| Crystal | Symmetry | Case | Method | Remark | Surface formation energy with respect to the bulk and H$_{2}$ molecules [J/m²] |
|---|---|---|---|---|---|
| 4H-Ge | P63/mmc | (0001) surface, 13.1 Å film, hydrogen-capped | DFT (LDA) | doubtful: it includes the strain energy of another functional's geometry | 0.213 |
| SiGe | Pmma | (001)-oriented surface, 22.4 Å layer with hydrogen surface passivation | DFT-PBE | - | 0.685 |